Computed values

amorphous GaZnO_x (Ga/Zn = 1/1), O atom (bonded to 2 Ga and 2 Zn at 1.81 to 2.48 Å), defect-free, quenched sample 7 / LAK on r²SCAN geometries (remark: such values missed their lab check; a learned potential made the glass) / ¹⁷O quadrupolar coupling constant C_Q 4.15 MHz
amorphous InGaO_x (In/Ga = 1/5), O atom (bonded to 1 In and 2 Ga at 1.81 to 2.11 Å), defect-free, quenched sample 3 / LAK on r²SCAN geometries (remark: such values missed their lab check; a learned potential made the glass) / ¹⁷O quadrupolar coupling constant C_Q 4.71 MHz
amorphous indium gallium zinc oxide with an atomic ratio of In:Ga:Zn = 4:1:1, O atom (bonded to 3 In at 2.23 Å), defect-free, quenched sample 7 / r²SCAN with semicore states (remark: such values missed their lab check; a learned potential made the glass) / ¹⁷O quadrupolar coupling constant C_Q 3.33 MHz
amorphous Ga-Zn oxide (Ga:Zn = 2:1), O atom (bonded to 2 Ga and 1 Zn; 3.56 Å from the defect) at an O vacancy holding two H (charge 0; as two H on metals; the missing O was bonded to 2 Ga and 2 Zn; nearest metals Zn at 1.7 Å, Ga at 2.0 Å, Ga at 2.2 Å, Zn at 2.4 Å and Zn at 3.5 Å) / HSE06 on r²SCAN geometries (remark: such values missed their lab check; a learned potential made the glass) / ¹⁷O quadrupolar coupling constant C_Q 5.78 MHz
amorphous indium gallium zinc oxide with an atomic ratio of In:Ga:Zn = 1:1:2, O atom (bonded to 1 Ga and 3 Zn; 2.55 Å from the defect) at an O vacancy with one H 2.1 Å away (charge -1; as H on metal; the missing O was bonded to 1 Ga and 3 Zn; the metals nearest to the vacant site are Ga at 1.5 Å, Zn at 1.7 Å, Zn at 1.8 Å, Zn at 2.0 Å and Zn at 3.3 Å) / HSE06 on r²SCAN geometries (remark: such values missed their lab check; a learned potential made the glass; it may ionize in a larger cell; metals trap two of the electrons, and in HSE06 such forms are almost never as stable as charge +1) / ¹⁷O quadrupolar coupling constant C_Q -2.98 MHz
amorphous InZnO_x (In/Zn = 2/1), O atom (bonded to 3 In; to 4 In without the defect; 2.69 Å from the defect) at an O vacancy holding one H (charge -1; as H on metal; the missing O was bonded to 3 In; nearest metals In at 1.8 Å, In at 2.0 Å, In at 3.0 Å, In at 3.5 Å and Zn at 3.5 Å) / r²SCAN (remark: such values missed their lab check; a learned potential made the glass; it may ionize in a larger cell; metals trap two of the electrons, and in HSE06 such forms are almost never as stable as charge +1; includes a lasting rearrangement of the glass; the sign means little, as η is near 1) / ¹⁷O quadrupolar coupling constant C_Q -5.55 MHz / quadrupole asymmetry parameter η 0.95
amorphous indium gallium zinc oxide with an atomic ratio of In:Ga:Zn = 3:1:1, O atom (bonded to 3 In and 1 Zn; 3.13 Å from the defect) at an O vacancy with one H 2.9 Å away (charge -1; as H on metal; the missing O was bonded to 2 In, 1 Ga and 1 Zn; the metals nearest to the vacant site are In at 1.4 Å, Ga at 1.7 Å, In at 2.5 Å, Zn at 2.5 Å and In at 3.6 Å) / HSE06 on r²SCAN geometries (remark: such values missed their lab check; a learned potential made the glass; metals trap two of the electrons, and in HSE06 such forms are almost never as stable as charge +1) / ¹⁷O quadrupolar coupling constant C_Q 2.60 MHz
amorphous In-Ga-Zn oxide (In:Ga:Zn = 3:2:1), O atom (bonded to 2 In and 2 Zn at 1.93 to 2.29 Å) (the higher in coupling of 2 such), defect-free, quenched sample 7 / r²SCAN with semicore states (remark: such values missed their lab check; a learned potential made the glass) / ¹⁷O quadrupolar coupling constant C_Q 2.34 MHz
amorphous In-Ga-Zn oxide (In:Ga:Zn = 2:1:2), O atom (bonded to 3 In and 1 Zn; 2.51 Å from the defect) at an O vacancy holding two H (charge 0; as two H on metals; the missing O was bonded to 3 In and 1 Zn; nearest metals In at 2.0 Å, Zn at 2.1 Å, In at 2.2 Å, In at 2.3 Å and Zn at 3.6 Å) / LAK on r²SCAN geometries (remark: such values missed their lab check; a learned potential made the glass) / ¹⁷O quadrupolar coupling constant C_Q 1.73 MHz
amorphous InGaO_x (In/Ga = 1/1), O atom (bonded to 1 In and 2 Ga; 3.45 Å from the defect) at interstitial H (charge +1; as a hydroxyl; nearest metals In at 2.5 Å, Ga at 2.7 Å, In at 2.7 Å, In at 2.8 Å and Ga at 2.9 Å) / r²SCAN (remark: such values missed their lab check; a learned potential made the glass) / ¹⁷O quadrupolar coupling constant C_Q 4.52 MHz / quadrupole asymmetry parameter η 0.52
amorphous indium gallium zinc oxide with an atomic ratio of In:Ga:Zn = 2:3:1, O atom (bonded to 1 In, 1 Ga and 1 Zn; 2.99 Å from the defect) at an O vacancy holding one H (charge +1; as H on metal; the missing O was bonded to 2 In, 1 Ga and 1 Zn; nearest metals Ga at 2.1 Å, In at 2.2 Å, Zn at 2.3 Å, In at 2.9 Å and Ga at 3.5 Å) / LAK on r²SCAN geometries (remark: such values missed their lab check; a learned potential made the glass) / ¹⁷O quadrupolar coupling constant C_Q 3.86 MHz
amorphous In-Zn oxide (In:Zn = 5:1), O atom (bonded to 3 In and 1 Zn at 2.00 to 2.33 Å), defect-free, quenched sample 6 / LAK on r²SCAN geometries (remark: such values missed their lab check; a learned potential made the glass) / ¹⁷O quadrupolar coupling constant C_Q 3.50 MHz
amorphous indium gallium zinc oxide with an atomic ratio of In:Ga:Zn = 2:1:3, O atom (bonded to 1 In and 3 Zn; 2.74 Å from the defect) at an O vacancy holding two H (charge 0; as two H on metals; the missing O was bonded to 3 In and 1 Zn; nearest metals In at 2.0 Å, In at 2.1 Å, Zn at 2.5 Å, In at 2.6 Å and Zn at 3.2 Å) / r²SCAN (remark: such values missed their lab check; a learned potential made the glass) / ¹⁷O quadrupolar coupling constant C_Q -1.11 MHz / quadrupole asymmetry parameter η 0.42
amorphous InZnO_x (In/Zn = 1/2), O atom (bonded to 3 Zn; 2.85 Å from the defect) at an O vacancy holding one H (charge +1; as H on metal; the missing O was bonded to 3 Zn; nearest metals Zn at 1.7 Å, Zn at 1.8 Å, Zn at 2.7 Å, Zn at 2.9 Å and Zn at 3.2 Å) / r²SCAN (remark: such values missed their lab check; a learned potential made the glass) / ¹⁷O quadrupolar coupling constant C_Q 5.32 MHz / quadrupole asymmetry parameter η 0.33
amorphous InZnO_x (In/Zn = 1/5), O atom (bonded to 1 In and 3 Zn at 1.99 to 2.08 Å), defect-free, quenched sample 3 / LAK on r²SCAN geometries (remark: such values missed their lab check; a learned potential made the glass) / ¹⁷O quadrupolar coupling constant C_Q -2.35 MHz
amorphous indium gallium zinc oxide with an atomic ratio of In:Ga:Zn = 1:1:4, O atom (bonded to 1 In and 2 Zn; 3.03 Å from the defect) at interstitial H (charge -1; as a hydroxyl; nearest metals Zn at 2.5 Å, Zn at 2.5 Å, In at 2.7 Å, Zn at 2.7 Å and Zn at 2.8 Å) / HSE06 on r²SCAN geometries (remark: such values missed their lab check; a learned potential made the glass; metals trap two of the electrons, and in HSE06 such forms are almost never as stable as charge +1; includes a lasting rearrangement of the glass) / ¹⁷O quadrupolar coupling constant C_Q 4.58 MHz
amorphous GaZnO_x (Ga/Zn = 5/1), O atom (bonded to 2 Ga and 1 Zn; 3.60 Å from the defect) at interstitial H (charge +1; as a hydroxyl; nearest metals Ga at 2.4 Å, Ga at 2.4 Å, Ga at 2.8 Å, Ga at 3.0 Å and Ga at 3.1 Å) / LAK on r²SCAN geometries (remark: such values missed their lab check; a learned potential made the glass) / ¹⁷O quadrupolar coupling constant C_Q 5.63 MHz
amorphous In-Ga-Zn oxide (In:Ga:Zn = 5:1:6), O atom (neighbours Zn at 1.94 Å (which has 4 O), Zn at 1.94 Å (4 O), In at 2.14 Å (6 O); 3.61 Å from the defect) at an O vacancy (charge 0; the missing O was bonded to 1 In and 3 Zn; nearest metals In at 1.8 Å, Zn at 1.9 Å, Zn at 2.1 Å, Zn at 2.7 Å and Zn at 3.7 Å) / r²SCAN (remark: such values missed their lab check; a learned potential made the glass) / ¹⁷O quadrupolar coupling constant C_Q 3.97 MHz / quadrupole asymmetry parameter η 0.45
amorphous indium gallium zinc oxide with an atomic ratio of In:Ga:Zn = 1:3:2, O atom (bonded to 2 Ga and 1 Zn; 3.69 Å from the defect) at interstitial H (charge -1; as a hydroxyl; nearest metals Ga at 2.4 Å, Zn at 2.4 Å, In at 2.7 Å, Ga at 3.0 Å and Ga at 3.0 Å) / LAK on r²SCAN geometries (remark: such values missed their lab check; a learned potential made the glass; metals trap two of the electrons, and in HSE06 such forms are almost never as stable as charge +1) / ¹⁷O quadrupolar coupling constant C_Q 4.72 MHz
In2O3 (amorphous), O atom (bonded to 3 In at 2.06 to 2.10 Å), defect-free, quenched sample 5 / r²SCAN with semicore states (remark: such values missed their lab check; a learned potential made the glass) / ¹⁷O quadrupolar coupling constant C_Q 5.21 MHz
amorphous InGaO_x (In/Ga = 2/1), O atom (bonded to 2 In and 1 Ga; 3.27 Å from the defect) at interstitial H (charge -1; as a hydroxyl; nearest metals In at 2.5 Å, Ga at 2.7 Å, In at 2.8 Å, In at 2.8 Å and Ga at 2.9 Å) / LAK on r²SCAN geometries (remark: such values missed their lab check; a learned potential made the glass; it may ionize in a larger cell; metals trap two of the electrons, and in HSE06 such forms are almost never as stable as charge +1; includes a lasting rearrangement of the glass) / ¹⁷O quadrupolar coupling constant C_Q 3.82 MHz
amorphous indium gallium zinc oxide with an atomic ratio of In:Ga:Zn = 2:1:1, O atom (bonded to 2 In and 1 Ga; 3.89 Å from the defect) at an O vacancy with one H 2.6 Å away (charge -1; as H on metal; the missing O was bonded to 3 In; the metals nearest to the vacant site are In at 1.7 Å, In at 1.8 Å, In at 2.3 Å, In at 3.1 Å and Ga at 3.4 Å) / r²SCAN (remark: such values missed their lab check; a learned potential made the glass; it may ionize in a larger cell; metals trap two of the electrons, and in HSE06 such forms are almost never as stable as charge +1) / ¹⁷O quadrupolar coupling constant C_Q 3.68 MHz / quadrupole asymmetry parameter η 0.81
amorphous GaZnO_x (Ga/Zn = 1/2), O atom (bonded to 1 Ga and 2 Zn; to 2 Ga and 2 Zn without the defect; 3.22 Å from the defect) at an O vacancy holding one H (charge -1; as H on metal; the missing O was bonded to 1 Ga and 2 Zn; nearest metals Zn at 1.3 Å, Zn at 2.0 Å, Ga at 2.7 Å, Ga at 3.2 Å and Ga at 3.4 Å) / r²SCAN (remark: such values missed their lab check; a learned potential made the glass; metals trap two of the electrons, and in HSE06 such forms are almost never as stable as charge +1; the sign means little, as η is near 1) / ¹⁷O quadrupolar coupling constant C_Q 3.05 MHz / quadrupole asymmetry parameter η 0.98
Ga2O3 (amorphous), O atom (bonded to 3 Ga; 3.21 Å from the defect) at an O vacancy with one H 3.0 Å away (charge -1; as H on metal; the missing O was bonded to 3 Ga; the metals nearest to the vacant site are Ga at 1.0 Å, Ga at 1.8 Å, Ga at 2.5 Å, Ga at 3.0 Å and Ga at 3.2 Å) / r²SCAN (remark: such values missed their lab check; a learned potential made the glass; metals trap two of the electrons; includes a lasting rearrangement of the glass) / ¹⁷O quadrupolar coupling constant C_Q 6.89 MHz / quadrupole asymmetry parameter η 0.28
amorphous indium gallium zinc oxide with an atomic ratio of In:Ga:Zn = 1:3:6, O atom (bonded to 1 In and 3 Zn; 3.10 Å from the defect) at an O vacancy holding two H (charge +2; as one H on metal and a hydroxyl; the missing O was bonded to 4 Zn; nearest metals Zn at 1.8 Å, Zn at 2.1 Å, Zn at 2.7 Å, Zn at 2.9 Å and Ga at 3.5 Å) / LAK on r²SCAN geometries (remark: such values missed their lab check; a learned potential made the glass) / ¹⁷O quadrupolar coupling constant C_Q -1.60 MHz
a-InGaZnO4 (cooling rate 270 K/ps), O atom (bonded to 2 In and 1 Ga; to 2 In, 1 Ga and 1 Zn without the defect; 3.70 Å from the defect) at an O vacancy (charge +2; the missing O was bonded to 1 In and 2 Ga; nearest metals Ga at 2.0 Å, In at 2.1 Å, In at 2.8 Å, Ga at 3.0 Å and Ga at 3.1 Å) / LAK on r²SCAN geometries (remark: such values missed their lab check; a learned potential made the glass) / ¹⁷O quadrupolar coupling constant C_Q 4.35 MHz
amorphous InGaO_x (In/Ga = 1/2), O atom (bonded to 1 In and 2 Ga; to 2 Ga without the defect; 3.00 Å from the defect) at an O vacancy holding two H (charge +2; as one H on metal and a hydroxyl; the missing O was bonded to 2 In and 1 Ga; nearest metals Ga at 1.9 Å, In at 2.7 Å, Ga at 3.0 Å, Ga at 3.2 Å and In at 3.4 Å) / LAK on r²SCAN geometries (remark: such values missed their lab check; a learned potential made the glass) / ¹⁷O quadrupolar coupling constant C_Q 4.11 MHz
amorphous InGaO_x (In/Ga = 3/1), O atom (bonded to 1 In and 2 Ga at 1.82 to 2.14 Å), defect-free, quenched sample 8 / r²SCAN with semicore states (remark: such values missed their lab check; a learned potential made the glass) / ¹⁷O quadrupolar coupling constant C_Q 5.85 MHz
amorphous indium gallium zinc oxide with an atomic ratio of In:Ga:Zn = 1:4:1, O atom (bonded to 2 Ga and 1 Zn; 3.03 Å from the defect) at an O vacancy holding two H (charge +2; as one H on metal and a hydroxyl; the missing O was bonded to 1 In, 1 Ga and 2 Zn; nearest metals Zn at 1.9 Å, Zn at 2.0 Å, Ga at 2.2 Å, In at 2.4 Å and Ga at 3.5 Å) / r²SCAN (remark: such values missed their lab check; a learned potential made the glass; the structure isn't a minimum in HSE06) / ¹⁷O quadrupolar coupling constant C_Q 3.86 MHz / quadrupole asymmetry parameter η 0.87
amorphous In-Ga-Zn oxide (In:Ga:Zn = 10:1:1), O atom (bonded to 2 In and 1 Ga; 2.87 Å from the defect) at interstitial H (charge -1; as H on metal; nearest metals In at 1.9 Å, In at 2.2 Å, Ga at 2.9 Å, Zn at 2.9 Å and In at 3.1 Å) / HSE06 on r²SCAN geometries (remark: such values missed their lab check; a learned potential made the glass; usually not the lowest form at this charge) / ¹⁷O quadrupolar coupling constant C_Q 5.63 MHz
amorphous In-Zn oxide (In:Zn = 1:1), O atom (bonded to 2 In and 2 Zn at 1.98 to 2.23 Å), defect-free, quenched sample 5 / LAK on r²SCAN geometries (remark: such values missed their lab check; a learned potential made the glass) / ¹⁷O quadrupolar coupling constant C_Q -2.10 MHz
amorphous indium gallium zinc oxide with an atomic ratio of In:Ga:Zn = 1:2:1, O atom (bonded to 1 In and 2 Ga; 3.58 Å from the defect) at interstitial H (charge -1; as H on metal; nearest metals Ga at 1.6 Å, Ga at 2.7 Å, Zn at 2.7 Å, Zn at 3.0 Å and Zn at 3.3 Å) / r²SCAN (remark: such values missed their lab check; a learned potential made the glass; usually not the lowest form at this charge) / ¹⁷O quadrupolar coupling constant C_Q 5.05 MHz / quadrupole asymmetry parameter η 0.58